Simulation summary

- lone Ge ad-atom on Rh(110): transition-state theory on r2SCAN+rVV10 with PBEsol's prefactor (remark: this method missed its lab check on barriers; the slab's magnetism may be an artefact) hopping rate per path in the easiest direction at 25 °C 1.5e+07 s⁻¹, hopping rate per path in the easiest direction at 100 °C 1.6e+08 s⁻¹, hopping rate per path in the easiest direction at 250 °C 2.3e+09 s⁻¹, hopping rate per path in the easiest direction at 400 °C 1e+10 s⁻¹
- single W adatom on the Al_0.75Ti_0.25 top layer of Al(111): transition-state theory on PBEsol with r2SCAN+rVV10's prefactor (remark: not checked against measurements; a lower route may have been missed; the added element's arrangement is assumed) hopping rate per path in the easiest direction at 25 °C 1.2e-05 s⁻¹, hopping rate per path in the easiest direction at 100 °C 0.039 s⁻¹, hopping rate per path in the easiest direction at 250 °C 420 s⁻¹, hopping rate per path in the easiest direction at 400 °C 71000 s⁻¹
- lone Al ad-atom on Pd(100): transition-state theory on r2SCAN+rVV10 with PBEsol's prefactor (remark: this method missed its lab check on barriers; the slab's magnetism may be an artefact) hopping rate per path in the easiest direction at 25 °C 4.2e-08 s⁻¹, hopping rate per path in the easiest direction at 100 °C 0.00050 s⁻¹, hopping rate per path in the easiest direction at 250 °C 22 s⁻¹, hopping rate per path in the easiest direction at 400 °C 8500 s⁻¹
- single Co adatom on the Mo_0.75Au_0.25 top layer of Mo(110): transition-state theory on RPBE with r2SCAN+rVV10's prefactor (remark: not checked against measurements; functionals disagree on its spin; the added element's arrangement is assumed) hopping rate per path in the easiest direction at 25 °C 0.00029 s⁻¹, hopping rate per path in the easiest direction at 100 °C 0.47 s⁻¹, hopping rate per path in the easiest direction at 250 °C 2200 s⁻¹, hopping rate per path in the easiest direction at 400 °C 240000 s⁻¹